near-interfacial N_i defect in a SiO2/Si3N4 stack, 1.7 Å from interface 1 in a-SiO2, bonded to 3 Si for q = +1 and to 2 Si for q = -3 by HSE06 (remark: one site in one model; includes a wider rearrangement of the stack; the defect moves or rebonds away from this site; not converged with the cell's size; its depth differs with its charge; this method missed its lab check) -> (-1/-3) charge transition level above the VBM of amorphous SiO2 4.23 eV, trap level (-1/-3) below EC of a-SiO2 3.25 eV
single-layer SnSe with the SnS-type structure, at +1% biaxial strain, in a form that is relaxed from a start with the two planes slid opposite ways, and the metals close together between the chalcogens, on the polar form's lattice by r²SCAN+rVV10 (remark: not checked against measurements) -> energy difference ΔE relative to the polar phase 212.13 meV per 4-atom cell
4H-SiC(0001) surface with every top-layer Si capped by one H, after 3.1 H per nm² are exchanged for Cl, 0.98 nm² surface cell by r²SCAN+rVV10 (remark: on the hexagonally stacked one of this polytype's two terraces; this method missed its lab check on level shifts) -> HOMO level of the slab's upper half relative to vacuum -6.80 eV, LUMO level of the upper half of the slab relative to vacuum -3.72 eV
an As vacancy with added 2 F near the interface of Al2O3 on As-terminated GaAs(001), 0.7 Å into the GaAs from interface 1, the upper As-terminated (001) face of GaAs against Al2O3 by r2SCAN (remark: one site in one model; includes a wider rearrangement of the stack; the defect moves or rebonds away from this site; the same calculation in HSE06 missed its lab check) -> ε(+1/-1) − E_VBM, GaAs 0.68 eV
alpha-Al2O3, Mg substituting for Al adjacent to Si substituting for Al, most stable geometry for each charge state by HSE06 (remark: the pair may not be bound; not checked against measurements) -> hydrostatic strain-induced shift in formation energy for charge state q = -2 at ΔV/V = -1.5%, with EF at the valence band maximum 334 meV, hydrostatic strain-induced shift in formation energy for charge state q = -2 at ΔV/V = +1.5%, with EF at the valence band maximum -338 meV, change in defect formation energy at -2% biaxial strain in the (001) plane for charge state -2, with the Fermi level at the VBM 672 meV, change in defect formation energy at +2% biaxial strain in the (001) plane for charge state -2, with the Fermi level at the VBM -1166 meV, change in defect formation energy at -1% strain under uniaxial stress along [100] for charge state -2, most favorable orientation, Fermi level at the VBM 106 meV, change in defect formation energy at +1% strain under uniaxial stress along [100] for charge state -2, most favorable orientation, Fermi level at the VBM -221 meV
added sulfur atom in amorphous TaN, in one cell, at the highest saddle of the easiest endless path, with nearby atoms N 1.61, Ta 2.33, Ta 2.34, Ta 2.80 Å away by r2SCAN (remark: a learned potential made the glass) -> Bader charge on S -0.09 e, estimated sulfur partial volume v_S 19.9 Å3, maximum host-atom displacement (Ta atom) 1.43 angstrom
rutile GeO2 [P42/mnm], Tc substituting for Ge, charge 0, spin 3/2, about D2h symmetry, nucleus: O with 3 Ge at 1.87 to 1.92 Å, 3.46 Å from the atom with the most spin, mean of 4 alike by HSE06 -> ¹⁷O hyperfine coupling (Axx + Ayy + Azz)/3 -1.81 MHz, ¹⁷O dipolar hyperfine coupling T (A∥ = a_iso + 2T) -0.30 MHz, CQ(¹⁷O) 8.06 MHz, asymmetry parameter η 0.06, Voronoi spin population of the atom 0.005 electrons, site-projected net spin of s character (PAW sphere) 0.001 electrons
amorphous gallium zinc oxide (1:5 Ga:Zn) with one O replaced by F, EF = E_CBM, μ referenced to ½F2 and ½O2 by HSE06 (relaxed in HSE06) (remark: a learned potential made the glass; not checked against measurements) -> SD of E_form over sites (charge state +1) 0.36 eV
surface reaction Nb(CH3)3Cl2* → Nb(CH2)(CH3)2Cl2* + H* over Si-terminated NbSi2(10-12) with a preadsorbed H density of 9.8 per nm², surface cell area 1.53 nm² by harmonic transition-state theory on RPBE//rev-vdW-DF2 (remark: the layer rearranges into a higher form than its reference, and a lower one may exist; the surface itself rearranges; may be too fast, as any rise to the separated fragments isn't counted; the reactant is unbound in this method, so this means little) -> log10(k1/s⁻¹), forward step, T = 200 °C 8.3, log10(k1/s⁻¹), forward step, T = 300 °C 9.2, log10(k1/s⁻¹), forward step, T = 400 °C 9.8
gas-phase dissociative ionization e⁻ + VH(NHMe)3 → V(NHMe)3⁺ + H + 2 e⁻ by r²SCAN-D4//ωB97X-D3(BJ) (remark: not checked against measurements) -> thermochemical reaction threshold ΔE(0 K) 8.42 eV
aqueous-phase [V(C2H5O7P2)(OH)(H2O)3]−, octahedral, triplet, ligand bound by 2 phosphoryl O, protonated at alcohol O and phosphoryl O; ligand, in any protonation state: 1-hydroxyethane-1,1-diphosphonate by B3LYP-D4/C-PCM with no outer waters -> r(O–H) for the most positive H 0.971 angstrom, ZPE 487.5 kJ/mol, CN(V) 6
C [Fd-3m], Rh on C's site, charge 0, spin 1/2, about C3v symmetry by PBEsol on HSE06 geometries -> spin population summed over all C atoms 0.73 electrons, spin population summed over all Rh atoms 0.27 electrons